Si(100)-(2×1) surface with all dimers doubly occupied by H (one per dimer atom), one impact of a neutral 50 eV Ar atom, 75° off-normal incidence, trajectory 1.98 Å from H sitting 1.4 Å above the top and 1.01 Å from H sitting 1.4 Å above the top, 0 K substrate, depths referenced to the uppermost host atom, positive downward, negative above it; r2SCAN molecular dynamics (remark: one trajectory, not a mean); substrate kinetic energy E_k at 0.8 fs 0.00 eV; substrate kinetic energy E_k at 5 fs 0.00 eV; substrate kinetic energy E_k at 9.2 fs 0.01 eV; substrate kinetic energy E_k at 13.4 fs 0.03 eV; substrate kinetic energy E_k at 17.6 fs 0.07 eV; substrate kinetic energy E_k at 21.8 fs 0.09 eV